Calculated properties

| Crystal | Symmetry | Case | Functional | Remark | Surface formation energy [J/m^2] |
|---|---|---|---|---|---|
| RhTiP | P-62m | (10-10) facet, 10.8 Å film | SevenNet-l3i5 (machine-learned potential) | - | 1.24 |
| AuYSi | Pnma | (001) facet, 11.6 Å film | r²SCAN | doubtful: it includes the strain energy of another functional's geometry | 1.64 |
| Ni2PtCoFe2 | P4mm | (110) facet, 7.3 Å film | HISS | doubtful: it includes the strain energy of another functional's geometry | 1.41 |
| AuScCaTe3 | P2_1/m | (110) facet, 10.9 Å film | HSE | doubtful: it includes the strain energy of another functional's geometry | 0.41 |
| WHfSi | Pnma | (100) facet, 3.4 Å film | PET-MAD-S 1.6 (machine-learned potential) | - | 3.11 |
| Zn3Ti | P6_3/mmc | (0001) facet, 10.7 Å film | MS0 | doubtful: it includes the strain energy of another functional's geometry | 1.56 |
| Al2Ga3Y | P-3m1 | (11-20) facet, 9.0 Å film | r2SCAN+SOC | doubtful: it includes the strain energy of another functional's geometry | 1.03 |
| PtNiZn3 | C2/c | (001) surface, 4.3 Å film | r²SCAN | - | 1.32 |